Formula & Symmetry & System & Functional & Remark & Result \\
\hline
amorphous Ta36Si14N50 & - & without spin & RPBE on rescaled r2SCAN cells & not checked against measurements; a learned potential made the glass & density 9.91 g cm⁻³ \\
amorphous SiO2 surface with OH at an areal density of 4.1 nm⁻² & - & Al atom (bonded to O and 2 C, and to O of the surface) of intact adsorbed AlMe2(OiPr), coverage = 0.69/nm2 & HSE06 ΔSCF on r2SCAN+rVV10 geometries & not checked against measurements; one small patch, and a learned potential made the glass; the surface is metastable, as it has a lower form; at best metastable, as a reacted form is lower & Al 2p3/2 binding energy shift vs. gaseous dimethylaluminum isopropoxide (reference Al bonded to O and 2 C) -0.29 eV \\
shorted capacitor of monoclinic (P21/c) HfO2 (001) between Ti-ended TiN(111) electrodes & - & 8 cation planes thick, clamped to the polar phase's lattice, twofold axis a along the polar phase's long axis, rock-salt TiN strained to fit the film, abrupt single-domain model & r2SCAN+rVV10 & not checked against measurements & minor principal strain imposed on the electrode to fit the film (positive in tension) 0.7 %; max. principal electrode strain for lattice matching to the film (tensile > 0) 1.0 % \\
cobalt disilicide & Fm-3m, cubic & unsupported 1.13-nm-thick nanosheet with (110) faces, made, d = 6 ML, current parallel to [1-10], T = 300 K & PBEsol on rescaled r2SCAN geometries & not checked against measurements & conductance per unit width in the ballistic limit (Fermi energy shifted by -0.2 eV) 8.49 G₀/nm; conductance per unit width in the ballistic limit (Fermi energy shifted by -0.1 eV) 8.15 G₀/nm; conductance per unit width in the ballistic limit (Fermi energy shifted by +0.1 eV) 10.7 G₀/nm; conductance per unit width in the ballistic limit (Fermi energy shifted by +0.2 eV) 10.9 G₀/nm \\
Al on W's site in a stack of monoclinic HfO2(010) between W(110) electrodes & - & outermost electrode layer at interface 1, site coordinated by 2 O + 8 W, 9.4×10¹³ cm⁻² & r²SCAN & one site in one model; includes another atom's leaving its site; another form of the defect shifts it differently; includes a wider rearrangement of the stack; only its sign was checked against measurements & Δφ_bn (positive if EWF rises) 0.10 eV \\
4H-carborundum & - & Mg-for-C substitution, polytype 4H, site C(k), defect charge +4, Mg off-site after relaxation, similar to interstitial + adjacent vacancy, free-carrier scattering excluded, 1E20 defects/cm3 & HSE06 (partly with r2SCAN force constants) + T-matrix and Boltzmann transport & the same calculation in r2SCAN missed its lab check on dopants that give free carriers; from a small supercell, whose images affect the defect strongly; rough, as an atom is too loosely held to be harmonic & average phonon-defect scattering rate at 2 THz due to the mass difference only 0.014 ns⁻¹; average phonon-defect scattering rate at 3 THz due to the mass difference only 0.074 ns⁻¹; average phonon-defect scattering rate at 4 THz due to the mass difference only 0.25 ns⁻¹; average phonon-defect scattering rate at 6 THz due to the mass difference only 1.8 ns⁻¹; average phonon-defect scattering rate at 8 THz due to the mass difference only 8.9 ns⁻¹; average phonon-defect scattering rate at 12 THz due to the mass difference only 8.1 ns⁻¹ \\
IGZO & R3m, rhombohedral & Au-for-In substitution, modeled as ordered, 1 x 10^20 defects per cm^3 of charge +2, ignoring phonon scattering by free carriers, mean over all directions & r2SCAN + T-matrix and Boltzmann transport & this method missed its lab check on dopants that give free carriers; the defect's scattering is probably a little low; the change in the bonds probably reaches beyond the atoms calculated; the real, disordered material conducts heat much less well & lattice thermal conductivity κ_L at 300 K including only the force-constant perturbation of the defect 21.3 W/(m·K) \\
Hf0.5Zr0.5O2 (Pca2₁) doped with Ge at 6.25% of the cation sublattice & - & one Hf15Zr15Ge2O64 quasi-random supercell as a single-domain (111) film, equibiaxial strain of +1%, Voigt axes set with 1 on the long axis and 3 on the polarization vector counted from the fluorite structure & r²SCAN & not checked against measurements & e33 -2.02 C/m²; e31 -3.43 C/m²; e32 -1.97 C/m²; e15 -0.69 C/m²; e24 0.69 C/m² \\
indium gallium oxide (amorphous, 1 In per 1 Ga) & - & O atom (bonded to 2 In and 2 Ga; 3.35 Å from the defect) at interstitial H (charge -1; as a hydroxyl; nearest metals Ga at 2.3 Å, In at 2.5 Å, In at 2.7 Å, In at 2.7 Å and In at 2.9 Å) & r²SCAN & not checked against measurements; a learned potential made the glass; metals trap two of the electrons, and in HSE06 such forms are almost never as stable as charge +1; without the cell's charged background, about 0.2 eV higher per unit of positive charge; with the core hole its sign may differ & initial-state ΔBE(O 1s) vs. the O mean in the defect-free film 0.08 eV; initial-state ΔBE(O 1s) vs. the same atom without the defect -0.28 eV \\
wurtzite AlN with Ca on 16.7% of the cation sites and Hf on 16.7% of the cation sites & - & (0001) film at +2% biaxial strain, one quasi-random Al32Ca8Hf8N48 cell & PBEsol & not checked against measurements & unit-cell dimension a 3.369 Å; lattice parameter c 5.015 Å \\
SiCl3 adsorbate on a tetragonal MoSi2(112) slab with Si termination and a pre-existing N adlayer of 7.3 atoms nm⁻² & - & 1.24 nm² surface supercell & rev-vdW-DF2 & the surface itself rearranges; the layer rearranges into a lower form than its reference; may include a further rebuilding of the surface & nearest-neighbour distance from adsorbate Si to surface Si 2.37 Å; longest Cl-Si bond length in the adsorbate 2.09 Å \\
SrCa2In2Ge & Cmcm & r2SCAN structure, axes a < b < c & LAK + Boltzmann transport with a constant mean free path & the same calculation in r2SCAN missed its lab check; so anisotropic that a polycrystal's value can lie far from the mean & low-field ordinary Hall constant at 295 K for a field applied along the a direction (positive if hole-like) 54.8 ×10⁻¹⁰ m³/C; ordinary Hall coefficient for B ∥ b and ω_cτ ≪ 1 at 295 K (R_H < 0 for electrons) -3.31 ×10⁻¹⁰ m³/C; low-field ordinary Hall coeff. (295 K, B ∥ c, n-type negative) -6.86 ×10⁻¹⁰ m³/C; ordinary ⟨R_H⟩ (295 K, B → 0, orientation average) 14.9 ×10⁻¹⁰ m³/C \\